First-principles data

crystal, space group, system, method, remark, result
bare (0001) surface of α-Al2O3, -, "surface Al atom (bonded to 3 O, and to N of the adsorbate; 0.2 Å above the adsorbate-free surface's top heavy atom) beside intact adsorbed N2, adsorbate coverage of 0.73 per nm²", r2SCAN on r2SCAN+rVV10 geometries, -, "Bader charge of Al (ground state) 2.47 e; Bader charge of Al (with the core hole, counting its charge) 2.95 e"
bare RuAl (110) substrate, -, "surface Al atom (bonded to 6 Ru and 4 Al, and to Cl and W of the adsorbate; level with the adsorbate-free surface's top heavy atom) beside reacted WOCl4 (split into Cl3OW (on Al and Ru) and Cl (on Al and Ru)), adsorbate coverage of 1.00 per nm²", r2SCAN on r2SCAN+rVV10 geometries, other products may be lower, "Bader charge of Al (ground state) 1.96 e; Bader charge of Al (with the core hole, counting its charge) 0.60 e"
bare NiAl (110) substrate, -, "surface Al atom (bonded to 6 Ni and 3 Al, and to Cl of the adsorbate; 0.2 Å above the adsorbate-free surface's top heavy atom) beside reacted GaCl3 (split into Cl2Ga (on Al and Ni) and Cl (on Al and Ni)), adsorbate coverage of 1.08 per nm²", r2SCAN on r2SCAN+rVV10 geometries, other products may be lower, "Bader charge of Al (ground state) 1.77 e; Bader charge of Al (with the core hole, counting its charge) 0.30 e"
w-aluminium nitride, -, "pair made of a substitutional Ga impurity at the Al site and a N vacancy, charge +1, atom: Al with 3 N at 1.86 to 1.87 Å, 2.0 Å from the defect", r2SCAN, the vacancy's electrons may be shared out unevenly, Bader charge of Al (ground state) 2.15 e; change in the Bader charge of Al (from the perfect crystal) -0.26 e
carborundum (SiC), No. 216, "aluminum at a substitutional silicon site at the extrinsic stacking fault on the (111) plane, net charge -1 e", r2SCAN, -, Bader charge of Al (on the site nearest the fault plane) 2.41 e; distance from Al to its nearest atom (on the site nearest the fault plane) 1.975 Å; Bader charge of Al (far from the fault) 2.40 e; distance from Al to its nearest atom (far from the fault) 1.973 Å
"Mo(110), with half a layer of O in threefold hollows (2×1)", -, "Al atom (in C2H6Al; bonded to 2 C, and to 2 O of the surface) of reacted AlMe3 (split into C2H6Al (on O) and CH3 (on Mo)), coverage 0.89 per nm²", r2SCAN on r2SCAN+rVV10 geometries, other products may be lower, "Bader charge of Al (ground state) 2.35 e; Bader charge of Al (with the core hole, counting its charge) 2.54 e; adsorbate's gain of Bader electrons with the core hole (which overstates the charge transfer) 0.41"